the aqueous cleavage of the Si-N bond of SiF3-NHSiH3 (a cluster model of silicon nitride) by H3PO4, 6 further explicit waters, etchant at 1 mol/L, associative path by r²SCAN-D4/SMD//B3LYP-D4 (remark: this method missed its lab check; the change with temperature is unreliable; ωB97M-V's Si-N barriers are far below those from measured etch rates) -> log10 of the Eyring rate per bond in s⁻¹ (80 °C, 1 mol/L of etchant) 6.7, log10 of the Eyring rate per bond in s⁻¹ (160 °C, 1 mol/L of etchant) 6.2
aqueous-phase scission of the silicon–oxygen bond in SiF₃-OSi(OH)₃ (a molecular model for SiO₂) by the F⁻ ion, 6 additional explicit water molecules, 1 M etchant, associative mechanism by ωB97M-V/C-PCM//B3LYP-D4 (remark: this method missed its lab check; the change with temperature is unreliable) -> log10 of the Eyring rate per bond in s⁻¹ (80 °C, 1 mol/L of etchant) 8.2
the aqueous cleavage of the B-O bond of BF2-OSi(OH)3 (a cluster model of borosilicate glass) by two HF, 3 further explicit waters, etchant at 1 mol/L, its parts already together, associative path by PBE0-D3(BJ)/SMD//B3LYP-D4 (remark: this method missed its lab check; the change with temperature is unreliable; rough, as its top isn't a saddle) -> log10 of the Eyring rate per bond in s⁻¹ (80 °C, 1 mol/L of preassociated etchant) 1.2
H₃PO₄ attack on a Ge(OH)₃-OGe(OH)₃ cluster representing GeO₂ with Ge–O bond rupture in aqueous medium, 2 additional explicit water molecules, 1 M etchant, associative mechanism by PBE0-D3(BJ)/SMD//B3LYP-D4 (remark: this method missed its lab check; the change with temperature is unreliable) -> log10 of the Eyring rate per bond in s⁻¹ (80 °C, 1 mol/L of etchant) 6.7, log10 of the Eyring rate per bond in s⁻¹ (160 °C, 1 mol/L of etchant) 5.7
aqueous oxidation of the Si-H bond of SiH-H on an edge of a ten-atom cage cut from silicon and capped with H, as on a (100) face (a cluster model of silicon) by ClO⁻, microsolvated by 3 additional H2O, c(etchant) = 1 mol/L, oxidation in multiple steps by PBE0-D3(BJ)/SMD//B3LYP-D4 (remark: this method missed its lab check; the change with temperature is unreliable; only the oxidant's O transfer was searched, and its Cl transfer may be much faster) -> log10 of the Eyring rate per bond in s⁻¹ (80 °C, 1 mol/L of etchant) 0.3
W-O bond breaking by OH⁻(aq) in WO₃ modeled as a WO₂(OH)-OWO₂OH cluster, microsolvated by 6 additional H2O, c(etchant) = 1 mol/L, bond hydrolysis by LC-ωPBE-D3(BJ)/SMD//B3LYP-D4 (remark: this method missed its lab check; the change with temperature is unreliable; the metal has fewer neighbors than in many solids, so may react far more easily than its film; the metal may hold too few waters; ωB97M-V's barriers on metals are below measured ones; forms with a further bridge, which can be much lower, were left out) -> log10 of the Eyring rate per bond in s⁻¹ (80 °C, 1 mol/L of etchant) 7.0
reaction in which HCl cleaves the Ge–N bond of GeF₃-NH₂, a model fragment of an oxidised germanium nitride surface, in an aqueous medium, 1 M pre-complexed etchant, +3 explicit H2O, associative route by LC-ωPBE-D3(BJ)/SMD//B3LYP-D4 (remark: this method missed its lab check; the change with temperature is unreliable) -> log10 of the Eyring rate per bond in s⁻¹ (80 °C, 1 mol/L of preassociated etchant) -0.2
aqueous cleavage of the Si-H bond of SiH2(NH2)-H (a cluster model of hydrogen-rich nitride or polysilazane) by HF, 3 additional explicit water molecules, 1 M etchant, associative mechanism by DLPNO-CCSD(T)/CBS//B3LYP-D4 plus ωB97M-V/SMD solvation (remark: this method missed its lab check; the change with temperature is unreliable; probably overstates the barrier, as another protonated group would leave first) -> log10 of the Eyring rate per bond in s⁻¹ (80 °C, 1 mol/L of etchant) -4.4
the aqueous oxidation of the Ge-Si bond of GeH(OH)2-SiH3 (a cluster model of SiGe) by H2O2, 3 further explicit waters, etchant at 1 mol/L, multistep oxidation by r²SCAN-D4/SMD//B3LYP-D4 (remark: this method missed its lab check; the change with temperature is unreliable; ωB97M-V's barriers for Ge and SiGe are far above those from measured etch rates) -> log10 of the Eyring rate per bond in s⁻¹ (80 °C, 1 mol/L of etchant) 1.5
Ge-Si bond breaking by OH⁻(aq) in SiGe modeled as a GeH₂(SiH₃)-SiH₃ cluster, 1 explicit waters beyond the reactants, c(etchant) = 1 mol/L, direct, no adduct by PBE0-D3(BJ)/SMD//B3LYP-D4 (remark: this method missed its lab check; the change with temperature is unreliable; with so few waters the barrier may be far off; ωB97M-V's barriers for Ge and SiGe are far above those from measured etch rates) -> log10 of the Eyring rate per bond in s⁻¹ (80 °C, 1 mol/L of etchant) -1.9
the aqueous oxidation of the In-P bond of In(OH)2(H2O)-PH2 (a cluster model of InP) by H2O2 with H3O⁺, 3 further explicit waters, etchant at 1 mol/L, its parts already together, multistep oxidation by r²SCAN-D4/SMD//B3LYP-D4 (remark: this method missed its lab check; the change with temperature is unreliable; the metal has fewer neighbors than in many solids, so may react far more easily than its film; the metal may hold too few waters; ωB97M-V's barriers on metals are below measured ones) -> log10 of the Eyring rate per bond in s⁻¹ (80 °C, 1 mol/L of preassociated etchant) 4.1
Zn-Te bond breaking by OH⁻(aq) in ZnTe modeled as a Zn(OH)(H₂O)₂-TeH cluster, microsolvated by 3 additional H2O, c(etchant) = 1 mol/L, bond hydrolysis by PBE0-D3(BJ)/SMD//B3LYP-D4 (remark: this method missed its lab check; the change with temperature is unreliable; the metal has fewer neighbors than in many solids, so may react far more easily than its film; the metal may hold too few waters; ωB97M-V's barriers on metals are below measured ones) -> log10 of the Eyring rate per bond in s⁻¹ (80 °C, 1 mol/L of etchant) 6.3
Si–N bond cleavage by aqueous OH⁻ in the silicon nitride cluster model Si(NH₂)₂(OH)-NHSiH₃, 6 additional explicit water molecules, 1 M etchant, associative mechanism by ωB97M-V/C-PCM//B3LYP-D4 (remark: this method missed its lab check; the change with temperature is unreliable; ωB97M-V's Si-N barriers are far below those from measured etch rates) -> log10 of the Eyring rate per bond in s⁻¹ (80 °C, 1 mol/L of etchant) 2.4
Si-Br hydrolysis of Si(SiH₃)₃-Br by H2O (halogen-etched Si cluster model, aqueous), associative pathway in pure water, 2 extra explicit H2O by r²SCAN-D4/SMD//B3LYP-D4 (remark: this method missed its lab check; the change with temperature is unreliable; rough, as its top isn't a saddle) -> log10 of the Eyring rate per bond in s⁻¹ (80 °C, in pure water) 7.7, log10 of the Eyring rate per bond in s⁻¹ (160 °C, in pure water) 7.4
H₂O₂ cleavage of the In-N bond in InF₂(H₂O)-NHIn(OH)₂(H₂O), a cluster model of InN, in aqueous solution, with the O-O bond of H₂O₂ left intact, plus 3 explicit H2O, etchant conc. 1 M, route beginning with attachment of the incoming group to the metal by PBE0-D3(BJ)/SMD//B3LYP-D4 (remark: this method missed its lab check; the change with temperature is unreliable; the metal has fewer neighbors than in many solids, so may react far more easily than its film; the metal may hold too few waters; ωB97M-V's barriers on metals are below measured ones; forms with a further bridge, which can be much lower, were left out) -> log10 of the Eyring rate per bond in s⁻¹ (80 °C, 1 mol/L of etchant) 3.2
H₂O₂ cleavage of the In-N bond in In(NH₂)₂(NH₃)-NHIn(NH₂)₂(NH₃), a cluster model of InN, in aqueous solution, with the O-O bond of H₂O₂ left intact, plus 3 explicit H2O, etchant conc. 1 M, route beginning with attachment of the incoming group to the metal by PBE0-D3(BJ)/SMD//B3LYP-D4 (remark: this method missed its lab check; the change with temperature is unreliable; the metal has fewer neighbors than in many solids, so may react far more easily than its film; the metal may hold too few waters; ωB97M-V's barriers on metals are below measured ones; forms with a further bridge, which can be much lower, were left out) -> log10 of the Eyring rate per bond in s⁻¹ (80 °C, 1 mol/L of etchant) 6.4
reaction Si(SiH₃)₂(OH)-SiH₃ + OH⁻ (Si-Si cleavage, aqueous, Si cluster model), 2 additional explicit water molecules, 1 M etchant, associative mechanism by ωB97M-V/C-PCM//B3LYP-D4 (remark: this method missed its lab check; the change with temperature is unreliable) -> log10 of the Eyring rate per bond in s⁻¹ (80 °C, 1 mol/L of etchant) 4.5
aqueous reaction in which a water molecule, assisted by NH₃, cleaves the Si-H bond of SiH₃-H, 3 additional explicit water molecules, 1 M etchant, associative mechanism by LC-ωPBE-D3(BJ)/SMD//B3LYP-D4 (remark: this method missed its lab check; the change with temperature is unreliable; rough, as its top isn't a saddle) -> log10 of the Eyring rate per bond in s⁻¹ (80 °C, 1 mol/L of etchant) -2.3
Si–N bond rupture upon HF attack on the silicon nitride model compound Si(NH₂)₂(OH)-NHSiH₃ in aqueous media, 1 explicit waters beyond the reactants, c(etchant) = 1 mol/L, associative by DLPNO-CCSD(T)/CBS//B3LYP-D4 plus ωB97M-V/SMD solvation (remark: this method missed its lab check; the change with temperature is unreliable; probably overstates the barrier, as another protonated group would leave first; ωB97M-V's Si-N barriers are far below those from measured etch rates) -> log10 of the Eyring rate per bond in s⁻¹ (80 °C, 1 mol/L of etchant) 1.1
H₃PO₄-mediated splitting of the In–O bond in the In(OH)₂(H₂O)-OSi(OH)₃ cluster model of indium silicate in aqueous media, plus 3 explicit H2O, etchant conc. 1 M, route beginning with attachment of the incoming group to the metal by PBE0-D3(BJ)/SMD//B3LYP-D4 (remark: this method missed its lab check; the change with temperature is unreliable; the metal has fewer neighbors than in many solids, so may react far more easily than its film; the metal may hold too few waters; ωB97M-V's barriers on metals are below measured ones; forms with a further bridge, which can be much lower, were left out) -> log10 of the Eyring rate per bond in s⁻¹ (80 °C, 1 mol/L of etchant) 5.1, log10 of the Eyring rate per bond in s⁻¹ (160 °C, 1 mol/L of etchant) 6.7
the aqueous cleavage of the Si-O bond of SiF-O at a corner of the cube Si8O12, whose other corners bear H (a cluster model of SiO2) by F⁻, 3 further explicit waters, etchant at 1 mol/L, associative path by PBE0-D3(BJ)/SMD//B3LYP-D4 (remark: this method missed its lab check; the change with temperature is unreliable) -> log10 of the Eyring rate per bond in s⁻¹ (80 °C, 1 mol/L of etchant) 0.6
H₃PO₄ attack on an Al(OH)F(H₂O)-OAl(OH)₂(H₂O) cluster representing Al₂O₃ with Al–O bond rupture in aqueous medium, plus 3 explicit H2O, etchant conc. 1 M, route beginning with attachment of the incoming group to the metal by LC-ωPBE-D3(BJ)/SMD//B3LYP-D4 (remark: this method missed its lab check; the change with temperature is unreliable; the metal has fewer neighbors than in many solids, so may react far more easily than its film; the metal may hold too few waters; ωB97M-V's barriers on metals are below measured ones; forms with a further bridge, which can be much lower, were left out) -> log10 of the Eyring rate per bond in s⁻¹ (80 °C, 1 mol/L of etchant) 3.8, log10 of the Eyring rate per bond in s⁻¹ (160 °C, 1 mol/L of etchant) 5.3
H₃O⁺-assisted hydrolysis of the Nb–N bond of NbO(OH)₂-NHNbO(OH)₂ (a model cluster for the oxidized niobium nitride surface) in water, microsolvated by 3 additional H2O, c(etchant) = 1 mol/L, bond hydrolysis by ωB97M-V/C-PCM//B3LYP-D4 (remark: this method missed its lab check; the change with temperature is unreliable; the metal has fewer neighbors than in many solids, so may react far more easily than its film; the metal may hold too few waters; ωB97M-V's barriers on metals are below measured ones; forms with a further bridge, which can be much lower, were left out) -> log10 of the Eyring rate per bond in s⁻¹ (80 °C, 1 mol/L of etchant) 9.7, log10 of the Eyring rate per bond in s⁻¹ (160 °C, 1 mol/L of etchant) 10.5
Cd-S bond breaking by OH⁻(aq) in CdS modeled as a Cd(OH)(H₂O)₂-SH cluster, microsolvated by 3 additional H2O, c(etchant) = 1 mol/L, bond hydrolysis by LC-ωPBE-D3(BJ)/SMD//B3LYP-D4 (remark: this method missed its lab check; the change with temperature is unreliable; the metal has fewer neighbors than in many solids, so may react far more easily than its film; the metal may hold too few waters; ωB97M-V's barriers on metals are below measured ones) -> log10 of the Eyring rate per bond in s⁻¹ (80 °C, 1 mol/L of etchant) 3.5
cleavage of the Si-N bond in Si(OH)F₂-NHSiH₃ (Si3N4 cluster model) by aqueous F⁻ in the presence of NH₄⁺, 1 M pre-complexed etchant, +3 explicit H2O, associative route by ωB97M-V/C-PCM//B3LYP-D4 (remark: this method missed its lab check; the change with temperature is unreliable; ωB97M-V's Si-N barriers are far below those from measured etch rates) -> log10 of the Eyring rate per bond in s⁻¹ (80 °C, 1 mol/L of preassociated etchant) 6.1
Si–Ge bond cleavage in SiH(GeH₃)(OH)-GeH₃ (SiGe cluster model) by OH⁻ and N(CH₃)₄⁺ in aqueous solution, 1 M pre-complexed etchant, +3 explicit H2O, associative route by r²SCAN-D4/SMD//B3LYP-D4 (remark: this method missed its lab check; the change with temperature is unreliable; ωB97M-V's barriers for Ge and SiGe are far above those from measured etch rates) -> log10 of the Eyring rate per bond in s⁻¹ (80 °C, 1 mol/L of preassociated etchant) 4.1
Si–N bond scission by N(CH₃)₄⁺/OH⁻ in water for the Si(NHSiH₃)₂(NH₂)-NHSiH₃ cluster model of silicon nitride, 1 M pre-complexed etchant, +3 explicit H2O, associative route by ωB97M-V/C-PCM//B3LYP-D4 (remark: this method missed its lab check; the change with temperature is unreliable; ωB97M-V's Si-N barriers are far below those from measured etch rates) -> log10 of the Eyring rate per bond in s⁻¹ (80 °C, 1 mol/L of preassociated etchant) 3.3
the aqueous oxidation of the Si-H bond of SiH(SiH3)2-H (a cluster model of silicon) by H2O2 with HF, 3 further explicit waters, etchant at 1 mol/L, its parts already together, one-step oxidation by PBE0-D3(BJ)/SMD//B3LYP-D4 (remark: this method missed its lab check; the change with temperature is unreliable) -> log10 of the Eyring rate per bond in s⁻¹ (80 °C, 1 mol/L of preassociated etchant) -7.9
wet-chemical step in which aqueous HF₂⁻ breaks the Si-Br bond on post-halogen-etch silicon (modeled as the cluster SiH₂(SiH₃)-Br), 3 additional explicit water molecules, 1 M etchant, associative mechanism by r²SCAN-D4/SMD//B3LYP-D4 (remark: this method missed its lab check; the change with temperature is unreliable; rough, as its top isn't a saddle) -> log10 of the Eyring rate per bond in s⁻¹ (80 °C, 1 mol/L of etchant) 7.8
aqueous oxidation of the Si-H bond of SiH-H on an edge of a ten-atom cage cut from silicon and capped with H, as on a (100) face (a cluster model of silicon) by peracetic acid with HF, 3 additional explicit water molecules, 1 M preassociated etchant, single-step oxidation by PBE0-D3(BJ)/SMD//B3LYP-D4 (remark: this method missed its lab check; the change with temperature is unreliable) -> log10 of the Eyring rate per bond in s⁻¹ (80 °C, 1 mol/L of preassociated etchant) -5.0
aqueous cleavage of the Si-O bond of Si(OH)3-OH by acetic acid, 3 additional explicit water molecules, 1 M etchant, associative mechanism by ωB97M-V/SMD//B3LYP-D4 (remark: this method missed its lab check; rough, as its top isn't a saddle) -> log10 of the Eyring rate per bond in s⁻¹ (25 °C, 1 mol/L of etchant) 0.6, log10 of the second-order Eyring rate constant per bond in L mol⁻¹ s⁻¹ (25 °C, dilute limit) 0.6
aqueous-phase oxidation of the Si-Si bond of Si(OH)₃-Si(OH)₃ (Si cluster model) by HO₂⁻, microsolvated by 3 additional H2O, c(etchant) = 1 mol/L, oxidation in multiple steps by PBE0-D3(BJ)/SMD//B3LYP-D4 (remark: this method missed its lab check; the change with temperature is unreliable) -> log10 of the Eyring rate per bond in s⁻¹ (80 °C, 1 mol/L of etchant) 8.7